Simulation summary

Compound; Space group; Case; Method; Remark; Lowest optical phonon at the zone centre (negative if imaginary) [cm⁻¹]
Hg2ZnS2Se; P3m1; -; Stillinger-Weber (force field); -; 45.70
CdZnS2; #156; +1% uniaxial deformation along [0001]; PBEsol; -; 50.40
CrMoO6; #99; -; r2SCAN; -; -941.9
BTaO4; #141; -; SevenNet-l3i5 (machine-learned potential); -; 154.4
YGa3; Pm-3m; -; PBEsol; -; 91.99
PtCuAl3; #156; -1% (0001) biaxial strain; EAM (force field); doubtful: it relaxed to a cell whose proportions differ from the given one's by over 8%; 70.26
AgPbAs; #131; P = 3 GPa; PBEsol; -; -61.60
Ga2ScAlN4; #160; -; PET-OMat-S (machine-learned potential); -; 111.2
Ca2HfSnO6; #38; -; SevenNet-0 (machine-learned potential); -; -161.3
AuInGa4Se8; #216; -; MACE-MPA-0 (machine-learned potential); -; 29.95
Cd3Hg3S5Se; P3m1; -; Stillinger-Weber (force field); -; 30.86
La3LiAu2O6; C2/m; -; MACE-MPA-0 (machine-learned potential); -; 43.86
zinc blende gallium arsenide; #216; -3% uniaxial deformation along [001]; MS2; -; 275.4
ScRe2SiC; #63; -; PBE; -; 54.94
MoSeTe; #164; -2.4% (0001) biaxial strain; PET-OMAD-S+D3(BJ) (machine-learned potential); -; 32.55
SbGaPAs; #160; -; PET-MAD-S 1.6 (machine-learned potential); -; 48.38
L12 LaPd3; Pm-3m; -1% biaxial strain in the (001) plane; PET-MAD-S 1.6 (machine-learned potential); -; 93.27
Ge2STe; #6; (001) in-plane biaxial strain of +1.6%, no out-of-plane cell relaxation; PBE; -; 61.93
TiCrC2; #123; -; PBE; not the ground state; 216.8
niobium oxide diiodide; #5; -3% uniaxial deformation along [001]; PBE+D3(BJ); -; 52.32
Mg2Cd2Zn3Te7; #160; -; SevenNet-0+D3(BJ) (machine-learned potential); -; 16.23
Sn3C5; #215; -; PET-OMAD-S (machine-learned potential); -; 157.6
SnSe2; P42/mnm; -; PBEsol; -; -78.34
GeZnO2; #156; -; r2SCAN; -; 60.59